- [TiO(NH3)(H2O)4]²⁺ in aqueous solution, S = 0 state in an octahedral environment: B3LYP-D4/C-PCM with no outer waters Ti–N distance to coordinated ammonia 2.162 Å, Ti–O bond length for the oxo ligand 1.620 Å, distance from Ti to the nearest coordinated water oxygen 2.059 Å, largest Ti–Ow bond distance 2.323 Å